{"compound": "Zr2SeTe3", "space_group": "No. 156", "system": "I atom occupying a Te lattice site (I_Te) (site 1 of 3), 16.7% I-doped, under -0.5% (0001) epitaxial strain", "method": "DFT-LDA", "remark": "doubtful", "total magnetization of the cell [μB]": 0.269, "largest on-site spin moment [μB]": 0.103}
{"compound": "TaNbFe4Al2", "space_group": "R-3m", "system": "(11-20) surface, 10.4 Å film", "method": "GGA-PBE", "remark": "doubtful", "average nearest-neighbor distance [Å]": 2.504, "film thickness (nucleus to nucleus) [Å]": 8.586, "shortest interatomic distance [Å]": 2.426}
{"compound": "Ir3RuSe8", "space_group": "R-3", "method": "GGA-PBEsol", "crystallographic density D_x [g/cm³]": 10.17, "average nearest-neighbor distance [Å]": 2.462, "lattice parameter along the a axis [Å]": 8.464, "c [Å]": 10.34, "average bond length from Ru to its 6 closest atoms [Å]": 2.454, "average bond length from Ir to its 6 closest atoms [Å]": 2.481}
{"compound": "sellaite (MgF2)", "system": "neutral interstitial H (H_i), supercell of 24 atoms", "method": "SCAN", "total magnetization of the cell [μB]": 1, "largest on-site spin moment [μB]": 0.373}
{"compound": "HfZr2TiN4 (hafnium zirconium titanium nitride)", "space_group": "No. 160", "method": "MACE-MPA-0 (machine-learned potential)", "bulk modulus [GPa]": 259}
{"compound": "Na5Cd2As3 (sodium cadmium arsenide)", "space_group": "No. 139", "system": "Ba atom occupying a Na lattice site (Ba_Na) (11-fold site), doped with 20% barium", "method": "rSCAN", "N(E) within ~0.4 eV of E_F [states/eV per atom]": 0.264}
{"compound": "Si4CGe3", "space_group": "No. 38", "system": "neutral interstitial H (H_i), supercell of 32 atoms", "method": "GGA-PBEsol", "N(E) within ~0.4 eV of E_F [states/eV per atom]": 0.139}
{"compound": "D019 Ni3Sn", "system": "(0001) slab, 4.2 Å slab", "method": "GGA-PBE", "remark": "doubtful: it includes the strain energy of another functional's geometry", "surface energy per unit area [J/m²]": 1.25}
{"compound": "MoSi2-type Cr2Al", "system": "(100) slab, 7.3 Å slab", "method": "r2SCAN meta-GGA", "remark": "doubtful", "calculated band-gap energy [eV]": 0.00}
{"compound": "B2NP", "space_group": "No. 160", "system": "(11-20) slab, 5.8 Å slab", "method": "PET-OMat-S (machine-learned potential)", "surface energy per unit area [J/m²]": -0.02}
{"compound": "KNaTa2O6", "space_group": "R3", "method": "r2SCAN meta-GGA", "E_form [eV/atom]": -2.88}
{"compound": "Pb2PF", "space_group": "No. 166", "system": "(11-20) slab, 6.2 Å slab", "method": "GGA-PBE", "N(E) within ~0.2 eV of E_F [states/eV per atom]": 0.287}